Simulation summary

A Zn atom (neighbours O at 1.98, 2.01 and 2.13 Å; H at 1.66 Å; nearest metal In at 2.72 Å; 1.66 Å from the defect) at an O vacancy with one H 2.5 Å away (charge -1; as H on metal; the missing O was bonded to 1 In and 3 Zn; the metals nearest to the vacant site are In at 1.6 Å, Zn at 1.8 Å, Zn at 1.8 Å, Zn at 2.1 Å and In at 3.4 Å) in amorphous In-Zn mixed oxide with a molar In-to-Zn ratio of 1:2 was studied in r2SCAN ΔSCF (remark: not checked against measurements; a learned potential made the glass; it may ionize in a larger cell; metals trap two of the electrons, and in HSE06 such forms are almost never as stable as charge +1; without the cell's charged background, about 0.2 eV higher per unit of positive charge), where its core-level Zn 2p binding-energy shift (relative to its element's mean in the defect-free film) equals -0.01 eV.
Within r2SCAN ΔSCF, a metal with a share of the trapped electrons at an O vacancy holding one H (charge -1; with two electrons trapped on metals) in amorphous In-Ga-Zn oxide (In:Ga:Zn = 1:2:1) (remark: not checked against measurements; a learned potential made the glass; without the cell's charged background, about 0.2 eV higher per unit of positive charge; some sites may ionize in a larger cell; most sites are probably less stable than at charge +1) is found to have a core-level Zn 2p binding-energy shift (relative to its element's mean in the defect-free film, mean over 7 sites where that is Zn) of -0.21 eV, a core-level Zn 2p binding-energy shift (relative to its element's mean in the defect-free film, lowest of 7 sites where that is Zn) of -0.53 eV and a core-level Zn 2p binding-energy shift (relative to its element's mean in the defect-free film, highest of 7 sites where that is Zn) of 0.10 eV.
Within r2SCAN ΔSCF, a Zn atom (with a share of the trapped electrons; neighbours O at 1.89 and 1.99 Å; nearest metal Zn at 2.41 Å; 4.13 Å from the defect) at interstitial H (charge -1; as a hydroxyl; nearest metals Ga at 2.4 Å, Ga at 2.6 Å, Zn at 2.6 Å, Zn at 2.8 Å and Zn at 3.0 Å) in amorphous Ga-Zn mixed oxide with a molar Ga-to-Zn ratio of 1:2 (remark: not checked against measurements; a learned potential made the glass; metals trap two of the electrons, and in HSE06 such forms are almost never as stable as charge +1; without the cell's charged background, about 0.2 eV higher per unit of positive charge) is found to have a core-level Zn 2p binding-energy shift (relative to its element's mean in the defect-free film) of 0.28 eV.
A random atom in amorphous indium gallium zinc oxide with an atomic ratio of In:Ga:Zn = 1:1:4 (defect-free) was studied in HSE06 ΔSCF on r2SCAN geometries (remark: not checked against measurements; a learned potential made the glass), where its core-level Zn 2p binding-energy shift (relative to its element's mean in the defect-free film, lowest of 12 sites) equals -0.58 eV, its core-level Zn 2p binding-energy shift (relative to its element's mean in the defect-free film, highest of 12 sites) equals 0.42 eV, its scatter (1σ) of the core-level Zn 2p binding-energy shift (over 12 sites) equals 0.26 eV, its core-level Zn 2p binding-energy shift (relative to its element's mean in the defect-free film, mean over the 9 sites where it's bonded to 4 O) equals 0.01 eV and its core-level Zn 2p binding-energy shift (relative to its element's mean in the defect-free film, mean over the 3 sites where it's bonded to 5 O) equals -0.03 eV.
Within HSE06 ΔSCF on r2SCAN geometries, a Zn atom (neighbours O at 1.95, 1.96, 2.05 and 2.18 Å; H at 1.83 Å; nearest metal Zn at 2.76 Å; 1.83 Å from the defect) at an O vacancy with one H 4.6 Å away (charge -1; as H on metal; the missing O was bonded to 3 In and 1 Zn; the metals nearest to the vacant site are In at 1.7 Å, In at 2.3 Å, In at 2.5 Å, In at 2.5 Å and Zn at 3.5 Å) in amorphous In-Zn mixed oxide with a molar In-to-Zn ratio of 1:1 (remark: not checked against measurements; a learned potential made the glass; it may ionize in a larger cell; metals trap two of the electrons, and in HSE06 such forms are almost never as stable as charge +1; without the cell's charged background, about 0.2 eV higher per unit of positive charge) is found to have a core-level Zn 2p binding-energy shift (relative to its element's mean in the defect-free film) of -0.26 eV.
A Zn atom (neighbours O at 1.88, 1.95, 2.00 and 2.07 Å; nearest metal Ga at 2.98 Å; 2.33 Å from the defect) at interstitial H (charge +1; as a hydroxyl; nearest metals Ga at 2.3 Å, Zn at 2.3 Å, Ga at 2.6 Å, Ga at 2.7 Å and Ga at 2.8 Å) in amorphous Ga-Zn mixed oxide with a molar Ga-to-Zn ratio of 5:1 was studied in r2SCAN ΔSCF (remark: not checked against measurements; a learned potential made the glass; includes a lasting rearrangement of the glass; without the cell's charged background, about 0.2 eV higher per unit of positive charge), where its core-level Zn 2p binding-energy shift (relative to its element's mean in the defect-free film) equals -0.02 eV.
Within r2SCAN ΔSCF, a Zn atom (with a share of the trapped electrons; neighbours O at 1.99, 2.06 and 2.12 Å; nearest metal Zn at 2.38 Å; 4.31 Å from the defect) at interstitial H (charge -1; as a hydroxyl; nearest metals Ga at 2.4 Å, Zn at 2.6 Å, Zn at 2.7 Å, Zn at 3.1 Å and Ga at 3.2 Å) in amorphous Ga-Zn mixed oxide with a molar Ga-to-Zn ratio of 2:1 (remark: not checked against measurements; a learned potential made the glass; metals trap two of the electrons; without the cell's charged background, about 0.2 eV higher per unit of positive charge) is found to have a core-level Zn 2p binding-energy shift (relative to its element's mean in the defect-free film) of -0.39 eV.
Within r2SCAN ΔSCF, a Zn atom (with a share of the trapped electrons; neighbours O at 1.94, 2.01 and 2.20 Å; nearest metal In at 2.65 Å; 1.89 Å from the defect) at an O vacancy holding one H (charge -1; as H on metal; the missing O was bonded to 2 In, 1 Ga and 1 Zn; nearest metals In at 1.8 Å, Zn at 1.9 Å, Ga at 2.3 Å, In at 2.6 Å and Zn at 3.0 Å) in glassy InGaZnO$_4$ (remark: not checked against measurements; a learned potential made the glass; it may ionize in a larger cell; metals trap two of the electrons, and in HSE06 such forms are almost never as stable as charge +1; without the cell's charged background, about 0.2 eV higher per unit of positive charge) is found to have a core-level Zn 2p binding-energy shift (relative to its element's mean in the defect-free film) of -0.27 eV.
A Zn atom (neighbours O at 1.95, 1.97, 1.98 and 2.13 Å; nearest metal Ga at 2.95 Å; 2.15 Å from the defect) at interstitial H (charge +1; as a hydroxyl; nearest metals Zn at 2.2 Å, Zn at 2.4 Å, In at 2.6 Å, Zn at 2.6 Å and Ga at 2.9 Å) in amorphous indium gallium zinc oxide with an atomic ratio of In:Ga:Zn = 1:3:2 was studied in LAK ΔSCF on r2SCAN geometries (remark: not checked against measurements; a learned potential made the glass; without the cell's charged background, about 0.2 eV higher per unit of positive charge), where its core-level Zn 2p binding-energy shift (relative to its element's mean in the defect-free film) equals 0.39 eV.
Within r2SCAN ΔSCF, a Zn atom (neighbours O at 1.90, 1.91, 2.05 and 2.09 Å; nearest metal Zn at 2.88 Å; 2.42 Å from the defect) at interstitial H (charge +1; as a hydroxyl; nearest metals Zn at 2.3 Å, Zn at 2.4 Å, Zn at 2.8 Å, Zn at 2.9 Å and In at 2.9 Å) in amorphous indium gallium zinc oxide with an atomic ratio of In:Ga:Zn = 1:3:6 (remark: not checked against measurements; a learned potential made the glass; without the cell's charged background, about 0.2 eV higher per unit of positive charge) is found to have a core-level Zn 2p binding-energy shift (relative to its element's mean in the defect-free film) of -0.08 eV.
A Zn atom (bonded to 1 N at 1.88 Å and 2 O at 1.96 to 2.11 Å; bonded to the added N; 2.8 Å into the amorphous InGaZn4O7 from the interface) at an O vacancy with added N (charge -1; 2.1 Å into the amorphous InGaZn4O7 from the interface) in a stack of a-Al$_2$O$_3$-coated a-InGaZn$_4$O$_7$ was studied in HSE06 ΔSCF (remark: atoms' shifts narrowly missed their lab check; one small model of the interface), where its core-level Zn 2p binding-energy shift (relative to the mean line inside the amorphous InGaZn4O7 without the defect) equals -0.48 eV.
A Zn atom (neighbours O at 2.04, 2.05, 2.05 and 2.27 Å; H at 1.92 Å; nearest metal In at 3.13 Å; 1.92 Å from the defect) at interstitial H (charge -1; as H on metal; nearest metals Zn at 1.9 Å, In at 1.9 Å, In at 2.1 Å, In at 3.1 Å and In at 3.2 Å) in amorphous indium gallium zinc oxide with an atomic ratio of In:Ga:Zn = 3:1:1 was studied in r2SCAN ΔSCF (remark: not checked against measurements; a learned potential made the glass; usually not the lowest form at this charge; includes a lasting rearrangement of the glass; without the cell's charged background, about 0.2 eV higher per unit of positive charge), where its core-level Zn 2p binding-energy shift (relative to its element's mean in the defect-free film) equals 0.30 eV.
A Zn atom (neighbours O at 1.96, 1.97 and 2.15 Å; H at 1.65 Å; nearest metal Zn at 2.80 Å; 1.65 Å from the defect) at an O vacancy holding one H (charge -1; as H on metal; the missing O was bonded to 4 Zn; nearest metals Zn at 1.6 Å, Zn at 1.8 Å, Zn at 2.1 Å, Zn at 2.3 Å and Zn at 3.1 Å) in amorphous Ga-Zn mixed oxide with a molar Ga-to-Zn ratio of 1:5 was studied in HSE06 ΔSCF on r2SCAN geometries (remark: not checked against measurements; a learned potential made the glass; it may ionize in a larger cell; metals trap two of the electrons, and in HSE06 such forms are almost never as stable as charge +1; without the cell's charged background, about 0.2 eV higher per unit of positive charge), where its core-level Zn 2p binding-energy shift (relative to its element's mean in the defect-free film) equals 0.28 eV.
Within r2SCAN ΔSCF, a Zn atom (with a share of the trapped electrons; neighbours O at 1.95, 2.01 and 2.07 Å; nearest metal Ga at 2.41 Å; 1.89 Å from the defect) at an O vacancy holding one H (charge -1; as H on metal; the missing O was bonded to 1 In, 1 Ga and 1 Zn; nearest metals Ga at 1.8 Å, Zn at 1.9 Å, Zn at 2.5 Å, In at 2.7 Å and Ga at 3.6 Å) in amorphous In-Ga-Zn oxide (In:Ga:Zn = 2:1:2) (remark: not checked against measurements; a learned potential made the glass; it may ionize in a larger cell; metals trap two of the electrons, and in HSE06 such forms are almost never as stable as charge +1; without the cell's charged background, about 0.2 eV higher per unit of positive charge) is found to have a core-level Zn 2p binding-energy shift (relative to its element's mean in the defect-free film) of -0.39 eV.
Within LAK ΔSCF on r2SCAN geometries, a Zn atom (with a share of the trapped electrons; neighbours O at 1.88, 1.97 and 2.13 Å; nearest metal In at 2.50 Å; 1.91 Å from the defect) at an O vacancy with one H 3.4 Å away (charge -1; as H on metal; the missing O was bonded to 4 Zn; the metals nearest to the vacant site are In at 1.8 Å, Zn at 1.9 Å, Zn at 1.9 Å, Zn at 2.7 Å and Zn at 3.1 Å) in amorphous In-Zn mixed oxide with a molar In-to-Zn ratio of 1:3 (remark: not checked against measurements; a learned potential made the glass; it may ionize in a larger cell; metals trap two of the electrons, and in HSE06 such forms are almost never as stable as charge +1; without the cell's charged background, about 0.2 eV higher per unit of positive charge) is found to have a core-level Zn 2p binding-energy shift (relative to its element's mean in the defect-free film) of 0.00 eV.
A Zn atom (with a share of the trapped electrons; neighbours O at 1.95, 2.00 and 2.13 Å; nearest metal Zn at 2.49 Å; 1.78 Å from the defect) at an O vacancy (charge 0; the missing O was bonded to 1 In, 1 Ga and 2 Zn; nearest metals Zn at 1.8 Å, In at 1.9 Å, Zn at 1.9 Å, Ga at 2.5 Å and Zn at 3.4 Å) in amorphous indium gallium zinc oxide with an atomic ratio of In:Ga:Zn = 1:1:2 was studied in LAK ΔSCF on r2SCAN geometries (remark: not checked against measurements; a learned potential made the glass), where its core-level Zn 2p binding-energy shift (relative to its element's mean in the defect-free film) equals 0.04 eV.